Calculated properties

Task: estimate the DFT (r2SCAN) result for Ti₃GaH [Pm3̄m, #221].
Answer: wavelength (dip in reflectance) 440 nm and reflectance (dip in reflectance) 46 %

Task: estimate the DFT (r2SCAN) result for Cu₃InS₄ [Pmn2₁, #31].
Answer: wavelength (dip in reflectance) 630 nm and reflectance (dip in reflectance) 4 %

Task: estimate the DFT (r2SCAN) result for PdGaSn [F4̄3m, #216].
Answer: wavelength (dip in reflectance) 670 nm and reflectance (dip in reflectance) 53 %

Q: What does DFT (r2SCAN) give for Sr₃Ag₂Au [Cmmm, #65]?
A: The wavelength (dip in reflectance) is 660 nm and the reflectance (dip in reflectance) is 39 %.

Q: What does r2SCAN+rVV10 give for La₆PtS₅ [C2/m, #12]?
A: The wavelength (dip in reflectance) is 500 nm and the reflectance (dip in reflectance) is 11 %.

Q: What does DFT (r2SCAN) give for Nb2RuB2 [P4/mnc]?
A: The wavelength (dip in reflectance) is 470 nm and the reflectance (dip in reflectance) is 50 %.

Task: estimate the DFT (r2SCAN) result for MgZrCo₂ [P4/mmm, #123].
Answer: wavelength (dip in reflectance) 420 nm and reflectance (dip in reflectance) 46 %

Task: estimate the DFT (r2SCAN) result for Mg₆AgSn₅ [Cmmm, #65].
Answer: wavelength (dip in reflectance) 500 nm and reflectance (dip in reflectance) 70 %

Q: What does DFT (r2SCAN) give for LaYAg₂ [P4/mmm, #123]?
A: The wavelength (dip in reflectance) is 510 nm and the reflectance (dip in reflectance) is 38 %.

Task: estimate the DFT (r2SCAN) result for TaPd₄Pt₄ [I4/mmm, #139].
Answer: wavelength (dip in reflectance) 540 nm and reflectance (dip in reflectance) 59 %

Q: What does DFT (r2SCAN) give for Ta₄AlC₂P [P6̄m2, #187]?
A: The wavelength (dip in reflectance) is 530 nm and the reflectance (dip in reflectance) is 46 %.

Q: What does DFT (r2SCAN) give for Ca₄Mg₃Cu [P4/mmm, #123]?
A: The wavelength (dip in reflectance) is 520 nm and the reflectance (dip in reflectance) is 55 %.

Q: What does DFT (r2SCAN) give for LaY2Pt4 [Immm]?
A: The wavelength (dip in reflectance) is 690 nm and the reflectance (dip in reflectance) is 40 %.

Q: What does DFT (r2SCAN) give for VSiP [C2/m]?
A: The wavelength (dip in reflectance) is 530 nm and the reflectance (dip in reflectance) is 52 %.

Task: estimate the DFT (r2SCAN) result for Sc₄BiSbSe₂ [P2/m, #10].
Answer: wavelength (dip in reflectance) 630 nm and reflectance (dip in reflectance) 35 %

Q: What does DFT (r2SCAN) give for Li₈PbSn₂ [R3̄m, #166]?
A: The wavelength (dip in reflectance) is 490 nm and the reflectance (dip in reflectance) is 33 %.